Computed values

amorphous In-Ga-Zn oxide (In:Ga:Zn = 2:3:1), Ga atom (neighbours O at 1.80, 1.81 and 1.93 Å; H at 1.65 Å; nearest metal Ga at 3.01 Å; 1.65 Å from the defect) at an O vacancy holding one H (charge +1; as H on metal; the missing O was bonded to 1 In, 2 Ga and 1 Zn; nearest metals Ga at 1.8 Å, Zn at 2.2 Å, In at 2.4 Å, Ga at 3.1 Å and Zn at 3.5 Å)
functional: HSE06 ΔSCF on r2SCAN geometries
remark: not checked against measurements; a learned potential made the glass; includes a lasting rearrangement of the glass; without the cell's charged background, about 0.2 eV higher per unit of positive charge
XPS chemical shift ΔEb of the Ga 2p level relative to its mean in the defect-free film: 0.10 eV

P-for-Cu substitution at the coincidence-site-lattice interface of θ-CuAl2(001) (Al-terminated) and TaN(0001) (WC-type, N-terminated), one solute atom per 1.08 nm², matched at 3:15 surface cells, rotated by 15°, TaN strained by 0.1% and -3.7%
functional: r²SCAN
remark: not checked against measurements; an idealized interface, with no sites tried inside the TaN; the conductor would break within itself first; the fracture surfaces are metastable
E_seg,FS (substitutional site in bulk CuAl2, solute on the CuAl2 fracture surface, negative if favourable): -2.21 eV

SiH3Cl(ads) → SiH3(ads) + Cl(ads) on Si-terminated NiSi2(111), PF3-precovered at 1.7 nm⁻², 1.15 nm² cell
functional: r2SCAN+rVV10//rev-vdW-DF2
remark: not checked against measurements; an adsorbed state may be short-lived
reaction energy for separately adsorbed reactants and products: -1.18 eV

indium gallium oxide (amorphous, 2 In per 1 Ga), O atom (neighbours Ga at 2.04 Å (which has 5 O), In at 2.25 Å (6 O), In at 2.28 Å (6 O), In at 2.32 Å (6 O)), defect-free, quenched sample 6, 1 eV broadening, energy scale calibrated to ZnO's measured peak
functional: LAK with a full core hole on r2SCAN geometries
remark: not checked against measurements; a learned potential made the glass
X-ray absorption cross-section σ at O K-edge peak 1 of 2: 1.05 Mb
X-ray absorption cross-section σ at the 2nd of 2 O K-edge peaks: 0.77 Mb

indium zinc oxide (amorphous, 2 In per 1 Zn), O atom (bonded to 3 In and 1 Zn; 3.60 Å from the defect) at interstitial H (charge +1; as a hydroxyl; nearest metals Zn at 2.5 Å, In at 2.6 Å, In at 2.6 Å, Zn at 2.7 Å and In at 2.8 Å)
functional: r²SCAN
remark: not checked against measurements; a learned potential made the glass; without the cell's charged background, about 0.2 eV higher per unit of positive charge; with the core hole its sign may differ
O 1s XPS binding energy shift (initial-state approximation) referenced to the mean of all O sites in the defect-free film: 0.10 eV
initial-state contribution to the O 1s binding energy shift, referenced to the same atom with no defect present: 0.09 eV

indium zinc oxide (amorphous, 1 In per 3 Zn), Zn atom (neighbours O at 1.91, 1.98 and 2.06 Å; H at 1.65 Å; nearest metal Zn at 2.69 Å; 1.65 Å from the defect) at an O vacancy holding one H (charge +1; as H on metal; the missing O was bonded to 1 In and 3 Zn; nearest metals Zn at 2.0 Å, Zn at 2.1 Å, In at 2.4 Å, Zn at 2.8 Å and Zn at 3.4 Å)
functional: r2SCAN ΔSCF
remark: not checked against measurements; a learned potential made the glass; without the cell's charged background, about 0.2 eV higher per unit of positive charge
XPS chemical shift ΔEb of the Zn 2p level relative to its mean in the defect-free film: 0.50 eV

wurtzite AlN in P63mc, Y on Al's site next to Zn on Al's site, charge +1, spin 1, about C1 symmetry, nucleus: N with 3 Al at 1.91 Å and 1 Zn at 2.19 Å, 3.31 Å from the atom with the most spin
functional: HSE
nitrogen-14 hyperfine interaction tensor eigenvalue closest to zero: -6.32 MHz
intermediate-magnitude principal value of the ¹⁴N hyperfine tensor: -6.41 MHz
principal ¹⁴N hyperfine coupling constant of largest magnitude: 36.0 MHz
core spin-polarisation contribution to the ¹⁴N Fermi contact term: -14.1 MHz

non-crystalline In–Ga–Zn oxide with [In]:[Ga]:[Zn] = 4:1:1, O atom (neighbours Zn at 1.96 Å (which has 5 O), In at 2.04 Å (5 O), In at 2.06 Å (6 O); 3.15 Å from the defect) at an O vacancy holding one H (charge -1; as H on metal; the missing O was bonded to 3 In; nearest metals In at 1.4 Å, In at 2.2 Å, In at 2.6 Å, In at 3.6 Å and Ga at 3.8 Å)
functional: HSE06 on r2SCAN geometries
remark: such values missed their lab check; a learned potential made the glass; metals trap two of the electrons, and in HSE06 such forms are almost never as stable as charge +1; includes a lasting rearrangement of the glass
nuclear quadrupole coupling constant C_Q of ¹⁷O: 5.70 MHz
asymmetry parameter of the nuclear quadrupole interaction: 0.28

orthorhombic antimony(III) selenide in Pnma, substitutional Ge on the Se site (Ge_Se), on the 4c site with 3 Sb neighbours at a mean 2.87 Å
functional: r2SCAN+rVV10 with HSE06 band edges
transition level (4+/2+) above Ev: 0.49 eV
transition level (4+/2+) below Ec: 0.92 eV
transition level (2+/0) above Ev: 0.59 eV
transition level (2+/0) below Ec: 0.82 eV
transition level (0/2−) above Ev: 0.98 eV
transition level (0/2−) below Ec: 0.43 eV

reaction Ti(N(CH3)2)2Cl2* → Ti(CH3NCH2)(N(CH3)2)Cl2* + H* on Si-terminated C54-TiSi2(111) precovered with 17.6 Ti per nm², 1.36 nm² cell
functional: harmonic transition-state theory on r2SCAN+rVV10//rev-vdW-DF2
remark: the same calculation in rev-vdW-DF2 missed its lab check on clean surfaces' barriers; may be too fast, as any rise to the separated fragments isn't counted
common logarithm of the reaction probability per molecule striking the surface from the gas at 300 °C: 0.0

zircon-type hafnium orthosilicate, Si-site vacancy neighboring substitutional P on the Si site (V_Si–P_Si), charge 0, spin 1/2, about C1 symmetry, nucleus: O with 1 Si at 1.63 Å and 2 Hf at 2.13 to 2.23 Å, 2.66 Å from the atom with the most spin
functional: r2SCAN on HSE06 geometries
remark: the sign means little, as η is near 1
e²qQ/h for ¹⁷O: -2.39 MHz

phosphosilicate glass with one P to eight Si (modelled as Si32P4O74), reaction P-O + CH3OH → P-OCH3 + H-O of one molecule with one P-O bond, at one 1.58 Å bond picked for a low transition state, with the attacked P bonded to 4 O, and the leaving O to 1 P and 1 Si at an angle of 137° to the bond
functional: PBE0-D3(BJ) on r2SCAN+rVV10 geometries
remark: the glass is a bond-switching model
calculated band gap Eg at Γ of the pristine host (no molecule present): 7.93 eV
calculated zone-centre energy gap of the cell before the neighbouring molecule reacts: 6.90 eV
calculated zone-centre energy gap of the cell at the product geometry: 8.03 eV

isolated Ti atom on suspended defect-free single-layer 2H-WSe2, strained 4% biaxially in tension
functional: r2SCAN+rVV10
remark: this method missed its lab check; may not be converged
energy of the transition state for crossing the sheet, with the free atom as zero: -1.60 eV
saddle-point energy for Ti permeation through the sheet, relative to bulk Ti: 3.28 eV

amorphous In2O3 with one added In atom, charge +3, mean over cells
functional: HSE06 on r2SCAN geometries
remark: not checked against measurements; a learned potential made the glass; may be too low, as a lower state was found
Em for migration 10 Å away from the lowest-energy site: 2.11 eV

Zn-precovered Mo(110) (14.3 Zn per nm²) with adsorbed MoO2I2, 1.12 nm² cell
functional: rev-vdW-DF2
remark: an adsorbed state may be short-lived; it may split as it lands
net Bader charge of the adsorbate: -1.23 e
work-function difference between the surface with and without the adsorbate: 0.22 eV
largest harmonic frequency of the adsorbed species: 798 cm⁻¹

clean (111) surface of germanium in its 2×2 adatom reconstruction, reaction PH2C(CH3)3(g) → PH2* + C(CH3)3* (dissociative adsorption; PH2 goes to the Ge rest atom and C(CH3)3 to the Ge adatom) at an adatom and the nearest rest atom (bare Ge and bare Ge), 1.66 nm² cell
functional: r2SCAN+rVV10
remark: this method missed its lab check on barriers; other bonds change too
activation energy for the back reaction: 1.88 eV